DFT results

| Formula | Space group | Case | Functional | Remark | Result | measured |
|---|---|---|---|---|---|---|
| ordered Mg0.5Hg0.5Se0.25S0.75 | Fmm2, no. 42 | - | PBEsol | - | longitudinal wave velocity of the polycrystalline aggregate 3.844 km s⁻¹; polycrystalline transverse sound velocity 1.750 km s⁻¹; θ_D from the mean sound velocity 201.5 K | - |
| ordered HfS0.5Se1.5 | C2/m, no. 12 | - | PBE+D3(BJ) | doubtful | electron band mass 0.42 m_0 | - |
| O2Ti | - | slab cut parallel to the (101) plane, ~10 Å thick, outermost O replaced by Se | LAK | - | ionization potential 6.74 eV | - |
| MoSeTe | P-3m1, no. 164 | - | PET-MAD-S 1.6+D3(BJ) (machine-learned potential) | - | volume 23.1 A^3/atom | - |
| O4TiV | I-4m2, no. 119 | - | PBE | - | electronic DOS in a window of about ±0.2 eV centered on the Fermi energy 0.553 states/eV per atom; degree of spin polarisation around E_F 96.53 %; maximum atom-resolved spin moment 0.973 μB | - |
| CSi | P3m1, no. 156 | nitrogen-for-carbon substitution (site 3 of 5), 1 out of 20 | WC | - | calculated largest energy gap near the Fermi level 1.260 eV; calculated highest occupied to lowest unoccupied eigenvalue gap 0.000 eV | undoped CSi (phase not stated): band gap 3.0 eV (indirect, at low temperature) |
| B2La3N3Ni2 | I4/mmm, no. 139 | (1 0 0) surface plane, 7.4 Å slab | PET-OMat-S (machine-learned potential) | - | E_surf 1.22 J/m2 | - |
| SSe5Sn2Zr | P3m1, no. 156 | bismuth-for-tin substitution (site 2 of 2), 1 out of 8 | LDA | doubtful: it includes the strain energy of another functional's geometry | substitution energy 0.90 eV | - |
| ordered Sn0.8Ge0.2Se0.2Te0.8 | Cm, no. 8 | neutral selenium on the tin site (site 3 of 4), 30-atom host supercell, chemical potentials taken from the elemental phases | PET-MAD-S 1.6 (machine-learned potential) | doubtful | defect formation energy 1.24 eV | - |
| PdNiSi2 | Pmn21 | (010) surface, 10.7 Å film | MACE-MPA-0 (machine-learned potential) | - | E_surf 1.54 J/m2 | - |
| Co2Rh | P-6m2, no. 187 | - | MACE-MPA-0 (machine-learned potential) | - | formation energy from the elements 0.05 eV atom⁻¹ | - |
| ordered Mg0.75Zn0.25O | I4/mmm, no. 139 | (1 0 0) surface plane, 4.3 Å slab | LDA | doubtful: it includes the strain energy of another functional's geometry | E_surf 1.34 J/m2 | - |